First-principles data

PBEsol predicts that Mn substituting for Ti at the (011) twin boundary in C54 TiSi2 (0.88 solute atoms per nm², with a the shortest axis and c the longest) (remark: not checked against measurements; the solute's site lies off the boundary plane) has a segregation energy from the same sort of site in bulk TiSi2 (negative if bound) at the most stable site of -0.02 eV.